Calculated properties

According to r²SCAN, a neutral Mn-on-B antisite in hexagonal MnB2 (P6/mmm, hexagonal) (24-atom simulation cell) has an electronic density of states near the Fermi level (within about 0.4 eV) of 0.291 states/eV per atom, a DOS spin polarization near E_F of -2.16 %, a total spin moment per cell of 4.082 μ_B and a largest single-site spin moment (m_max) of 2.656 μ_B.